otherwise passivated Si(001)-(2×1):Cl surface, reaction H2O(g) → OH* + H* (dissociative adsorption) at the two atoms of one dimer (bare Si and bare Si), A_cell = 2.36 nm²
functional: transition-state theory on r²SCAN+rVV10
remark: this method missed its lab check on barriers
log10 of the rate constant of crossing the barrier in s⁻¹ (from the adsorbed state, 400 °C): 10.8
log10 of the rate constant of crossing the barrier in s⁻¹ (from the adsorbed state, 600 °C): 11.3
log10 of the rate constant of crossing the barrier in s⁻¹ (from the adsorbed state, 800 °C): 11.6
log10 of the rate constant of crossing the barrier in s⁻¹ (from the adsorbed state, 1000 °C): 11.8